At the HSE06-D3(BJ)//r2SCAN+rVV10 level, the etch step (*O)2SiCl2 + Cl2(g) → (*O)SiCl3 + *OCl (Cl2 breaking the Si-O back bond; once the site has reacted with 1 HCl) on amorphous SiO2 surface with a coverage of 4.1 OH/nm² (at the Si that starts bonded to O at 1.60, O at 1.61, Cl at 2.03 and Cl at 2.04 Å, whose 1.61 Å bond breaks, 1.45 nm² cell) (remark: not checked against measurements; one patch of a glass that a learned potential made; one site of one small amorphous model; the surface is metastable, as it has a lower form) shows an energy of adsorption before reaction (negative = favourable) of -0.47 eV and a product energy relative to the separated reactants of 0.99 eV.
According to rev-vdW-DF2//r2SCAN+rVV10, the reaction BCl3(g) → BCl2* + Cl* (dissociative adsorption) at the two atoms of one dimer (bare Ge and bare Ge) on Cl-terminated Ge(001)-(2×1) except at the reaction site (2.56 nm² cell) (remark: not checked against measurements) has a ΔE_ads before reaction (negative if bound) of -0.49 eV and a reaction energy from separated reactants to product of -0.81 eV.
According to HSE06-D3(BJ)//r2SCAN+rVV10, the reaction N2H4(g) + H* → N2H3* + H2(g) (exchange with a surface group; the molecule's H atom bonds to the surface group's H atom, and the rest of the molecule stays on the surface) at a surface In atom on InN(0001) with adsorbed H (H on three top atoms in four, 1.30 nm² cell) (remark: not checked against measurements; other bonds change too) has a ΔE_ads before reaction (negative if bound) of -1.94 eV, an E_rxn (separated products vs. separated reactants) of -0.90 eV, a product-complex energy relative to the separated reactants (products adsorbed, not yet desorbed) of -1.03 eV and a desorption energy of the volatile product of 0.13 eV.
At the HSE06-D3(BJ)//r2SCAN+rVV10 with a CCSD(T) cluster correction level, the etch step (*N)2SiF2 + HCl(g) → (*N)SiClF2 + *NH (HCl breaking the Si-N back bond; once the site has reacted with 1 HF; the site also has a dative bond to *NH2) on F/NH-terminated β-Si3N4(0001) (6.0 F/nm², 6.0 NH/nm²) (1.50 nm² cell) (remark: not checked against measurements) shows an energy of adsorption before reaction (negative = favourable) of -0.31 eV.
At the r2SCAN+rVV10 level, the reaction AsH3(g) → AsH2* + H* (dissociative adsorption; AsH2 goes to the Ga atom and H to the As atom) at two bonded surface atoms (bare Ga and bare As) on clean In0.5Ga0.5As (110) (1.46 nm² cell) (remark: not checked against measurements; one random arrangement of the alloy) shows a ΔE_ads before reaction (negative if bound) of -0.61 eV, a reaction energy from separated reactants to product of -0.23 eV and a reaction energy relative to the separated reactants, product at the best site found of -0.71 eV.
At the r2SCAN+rVV10 level, the reaction ZrCp(NMe2)3 → Zr(C5H5)(NMe2)2* + NMe2* (dissociative adsorption) on bare silicon (100) surface with p(2×2) buckled dimers (1.18 nm² cell) (remark: not checked against measurements) shows a pre-reaction adsorption energy (negative = energetically favorable) of -3.67 eV, a reaction energy ΔE (separated reactants → product) of -4.00 eV and a ΔE from the isolated reactants to the product at the lowest-energy site found of -5.11 eV.
According to HSE06-D3(BJ)//r2SCAN+rVV10, the reaction NH3(g) + C2H5* → NH2* + C2H6(g) (exchange with a surface group; the molecule's H atom bonds to the surface group's C atom, and the rest of the molecule stays on the surface) at a surface Ga atom on otherwise clean (10-10)-oriented GaN surface (a neighbouring N bears H, 1.32 nm² cell) (remark: not checked against measurements) has a ΔE_ads before reaction (negative if bound) of -1.67 eV, an E_rxn (separated products vs. separated reactants) of -0.32 eV and a product-complex energy relative to the separated reactants (products adsorbed, not yet desorbed) of -0.22 eV.
At the HSE06-D3(BJ)//r2SCAN+rVV10 level, the ligand transfer F* + TiCl4 → Cl* + TiFCl3, which hands Cl to a top Al atom (originally bonded to 2 O and 2 F; already with 2 Cl in place of as many F) on α-Al2O3(0001) slab with a fluorinated surface holding 10.2 F per nm² (1.37 nm² cell) (remark: not checked against measurements; the starting surface has a lower form) shows an adsorption energy of the reactant in the initial state, negative when bound of -0.92 eV.
At the rev-vdW-DF2//r2SCAN+rVV10 level, the reaction SiH4(g) → SiH3* + H* (dissociative adsorption) at the two atoms of one dimer (bare As and bare As) on clean β2(2×4) reconstruction of InAs(001) (the dimer is a top one, 2.96 nm² cell) (remark: not checked against measurements) shows a ΔE_ads before reaction (negative if bound) of -0.26 eV and a reaction energy from separated reactants to product of 0.12 eV.
According to HSE06-D3(BJ)//r2SCAN+rVV10, the reaction In(CH3)3(g) → In(CH3)2* + CH3* (dissociative adsorption; In(CH3)2 goes to the As atom and CH3 to the Ga atom) at the two atoms of one dimer (bare Ga and bare As) on clean GaAs(001)-c(4×4)α (the dimer is the middle one of its block, 1.28 nm² cell) (remark: not checked against measurements) has a ΔE_ads before reaction (negative if bound) of -0.76 eV.
At the rev-vdW-DF2//r2SCAN+rVV10 level, the reaction Ni(CO)4 → Ni(CO)3* + CO (neutral ligand's displacement) on hydroxylated m-HfO2(-111) with 2.3 terminal and 2.3 bridging OH groups per nm² (1.31 nm² cell) (remark: not checked against measurements) shows a ΔE_ads before reaction (negative if bound) of -0.54 eV, an E_rxn (separated products vs. separated reactants) of 0.49 eV, an E(separated products, best site found) − E(separated reactants) of 0.35 eV, a product-complex energy relative to the separated reactants (products adsorbed, not yet desorbed) of -0.02 eV and a desorption energy of the volatile product of 0.51 eV.
According to rev-vdW-DF2//r2SCAN+rVV10, the etch step (*C)3Si• + SF6(g) → (*C)3SiF + SF5(g) (the dangling bond taking F from SF6) on H-terminated 4H-SiC(0001) (one H per surface Si atom) (0.98 nm² cell) (remark: not checked against measurements; on the hexagonally stacked one of this polytype's two terraces) has an energy of adsorption before reaction (negative = favourable) of -0.16 eV, an energy of reaction for infinitely separated reactants and products of -2.39 eV, an adsorbed product complex energy with respect to the isolated reactants of -2.66 eV and an E_des of the gaseous product of 0.26 eV.
According to rev-vdW-DF2//r2SCAN+rVV10, the etch step (*O)Si(OH)3 + H2O(g) → *OH + Si(OH)4(g) (H2O breaking the last Si-O back bond; once the site has reacted with 2 H2O) on amorphous Si2N2O with surface concentrations [NH2] = 1.7 nm⁻², [OH] = 3.4 nm⁻² and [NH] = 3.4 nm⁻² (at the Si that starts bonded to O at 1.62, O at 1.62, O at 1.63 and O at 1.63 Å, whose 1.62 Å bond breaks, 1.18 nm² cell) (remark: not checked against measurements; one patch of a glass that a learned potential made; one site of one small amorphous model; the surface is metastable, as it has a lower form) has an energy of adsorption before reaction (negative = favourable) of -0.54 eV.
According to RPBE//r2SCAN+rVV10, the etch step *SbH + HCl(g) → Cl (on 1 Ga) + *SbH-H (HCl splitting its H-Cl bond; once the site has reacted with 1 HCl) on clean (110) facet of GaSb (1.58 nm² cell) (remark: not checked against measurements) has an energy of adsorption before reaction (negative = favourable) of -0.10 eV and a product energy relative to the separated reactants of 0.00 eV.
According to RPBE//r2SCAN+rVV10, the ligand transfer O* + WOF4 → O-WOF3* + F*, which hands F to a top Mo atom (originally bonded to 6 O) on MoO3(010) (α phase, bare surface) (1.29 nm² cell) (remark: not checked against measurements; the slab may be too thin) has an adsorption energy of the reactant in the initial state, negative when bound of 0.22 eV, a reaction energy relative to the separated reactants of 1.63 eV and a reaction energy relative to the separated reactants, at the most favorable site found of 1.37 eV.
According to ωB97M-V//r2SCAN+rVV10, the ligand transfer F* + SiH4 → H* + SiH3F, which hands H to a top Li atom (originally bonded to 5 F) on LiF(100) (1.18 nm² cell) (remark: not checked against measurements) has an adsorption energy of the reactant in the initial state, negative when bound of -0.23 eV and a reaction energy from the separated reactants to the separated products, in the surface's lowest form found of 1.42 eV.